Formula & Functional & Interface energy [J/m²] \\
\hline
ZrGe₂ contact on c-BN(001) & r2SCAN & 2.69 \\
ZrC on ZnO(10-10) & r2SCAN & -0.59 \\